{"formula": "amorphous In-Ga-Zn oxide (In:Ga:Zn = 3:1:2)", "case": "In atom (bonded to 5 O and 1 H; to 5 O without the defect; 2.06 Å from the defect) at interstitial H (charge -1; as H on metal; nearest metals In at 1.8 Å, In at 2.1 Å, Zn at 2.6 Å, Ga at 3.1 Å and In at 3.2 Å)", "xc": "HSE06 on r²SCAN geometries", "remark": "such values missed their lab check, which had only other elements; a learned potential made the glass; usually not the lowest form at this charge", "C_Q(¹¹⁵In) [MHz]": 220}
{"formula": "thermal ALD of Ir on Ir(111) from Ir(CH2CHCH2)3, then NH3", "case": "doses: 10 Pa for 2 s then 100 Pa for 10 s, with 5 s purges", "xc": "a mean-field microkinetic model on r²SCAN+rVV10//rev-vdW-DF2 (worse than guessing on published processes)", "remark": "this model missed its lab check; the precursor already loosens a ligand as it lands; the model has no sink for the precursor's carbon, so any that stays limits growth; no growth of Ir, with solid C favoured; that may be false, as this functional puts deposition too far uphill; not yet steady", "net per-cycle Ir growth at 100 °C [atoms/nm²]": 0.00, "net per-cycle Ir growth at 200 °C [atoms/nm²]": 0.014}